Computed values

[r²SCAN on HSE06 geometries] 4H-SiC, Be–F defect pair (Be_Si–F_C), 4H polytype, charge 0, spin 1/2, on the hexagonal site of Si and the quasi-cubic site of C, about C1 symmetry, nucleus: Be with 3 C at 1.79 to 1.80 Å, part of the defect, 3.58 Å from the atom with the most spin (remark: this charge is never the stable one): isotropic hyperfine coupling constant for ⁹Be = -0.33 MHz, axial component b of the beryllium-9 hyperfine tensor (A∥ = A_iso + 2b) = -0.36 MHz, ⁹Be quadrupole coupling constant = 2.19 MHz, N↑ − N↓ in the atom's Voronoi cell = 0.019 electrons
[DD-PBE0 on HSE06 geometries] beta-Ga2O3 in C2/m, Be–Cl defect pair (Be_Ga–Cl_O), charge +1, spin 1/2, on the Ga site with 4 O at a mean 1.84 Å and the O site with 3 Ga at a mean 1.91 Å, about C1 symmetry, nucleus: Be with 3 O at 1.57 to 1.68 Å and 1 Cl at 2.15 Å, part of the defect, 1.68 Å from the atom with the most spin: isotropic hyperfine coupling constant for ⁹Be = 2.99 MHz, axial component b of the beryllium-9 hyperfine tensor (A∥ = A_iso + 2b) = -1.14 MHz, ⁹Be quadrupole coupling constant = 1.44 MHz, N↑ − N↓ in the atom's Voronoi cell = -0.008 electrons